DFT results

Calculations on monoclinic (P21/c) ZrO2 with Al on 6.25% of the cation sites and W on 3.12% of the cation sites (stress-free, one quasi-random Zr29Al2WO64 cell) with r2SCAN+rVV10 yield a density of 5.843 g/cm³ and an effective polar phonon frequency of 347 cm-1.

With r2SCAN+rVV10, we obtain for Sb-substituted wurtzite GaN (25% cation-site substitution) (fully relaxed, single Ga36Sb12N48 SQS) a density of 6.387 g/cm³, an effective polar phonon frequency (perpendicular to c) of 331 cm-1 and an effective polar phonon frequency (along c) of 400 cm-1.